Q: What does r2SCAN give for tetragonal Au1 Ge4 Ir3 Y2 in P-4m2?
A: The unscreened plasma energy of the conduction electrons is 4.25 eV, the lowest bare plasma energy over all polarisations is 2.20 eV, the energy of the lowest plasmon mode is 18.12 eV, the −Re(ε)/Im(ε) at a wavelength of 633 nm is 0.44, the solar absorptance of an opaque sample is 42 % and the luminous transmittance T_lum for a 10 nm thin film is 42 %.